Calculated properties

formula, space group, system, method, remark, theoretical band gap [eV], experiment
tetragonal LuNi2Si2, No. 139, -, HSEsol, -, 0.00, -
tetragonal Mg4ZnO5, No. 139, "biaxial ε∥ = -1.2%, (001) plane", HSE, -, 4.65, -
rhombohedral Pb3Si2, No. 166, -, optB88-vdW, -, 0.00, -
tetragonal BaMn2PAs, No. 107, -, DFT-LDA, -, 0.00, -
orthorhombic Ca2CdAsSb, No. 36, at the lattice parameters of Ca2MgAsSb, GGA-PBEsol, -, 0.69, -
double perovskite Sr2AlTaO6, Fm-3m, -, GGA-PBEsol, -, 3.65, -
tetragonal LiAgIn2Se4, No. 82, -, HSE12s, -, 1.92, -
1T-VSe2, P-3m1, -2% uniaxial strain along [0001], HSE06+D3(BJ), -, 0.00, -
SrIrNiP2, I-4m2, on the lattice of CaIrNiP2, HSE, -, 0.00, -
TiRu5Al4, P4/mmm, -, HSE, -, 0.00, -
SrFeF6, R-3, -, GGA-PBEsol, doubtful: it relaxed to a cell whose proportions differ from the given one's by over 8%, 0.00, -
BeZnGe2As4, I-4, +2.25% shear strain between [100] and [001], DD-RSH-CAM, -, 1.16, -
monoclinic Li6YLuAs4, No. 12, "biaxial ε∥ = +2%, (100) plane", HSE, -, 0.65, -
RbCa2Cl5, Immm, +3.6% shear strain between [010] and [100], DD-r2SCANH+SOC, -, 8.06, -
Ca6ZrSe8, Fm-3m, +2.4% biaxial strain in the (111) plane, HISS, -, 2.86, -
rhombohedral FrKBr2, No. 166, at the lattice parameters of FrKI2, HSE, -, 4.73, -
tetragonal Ti4NbCo5, No. 123, -, r2SCAN+rVV10, -, 0.00, -
GeSi7, Cmm2, -, r²SCAN, -, 0.40, -
SrTaO3, P4/mbm, -, r²SCAN, -, 0.00, -
ScZn2Sb, I4/mmm, on the lattice of ScAu2Sb, HISS, -, 0.00, -
tetragonal KS8, No. 139, -, GGA-PBEsol, -, 0.00, -
Al5N2P3, R3m, -, GW (G₀W₀@r2SCAN), -, 1.18, -
tetragonal Ti3Pd5, No. 123, -, r2SCAN+SOC, -, 0.00, -
tetragonal Ga2AsP, No. 115, 3/3 SL, HSE, -, 2.00, "GaP0.5As0.5 (alloy, F-43m): band gap 2.05 eV"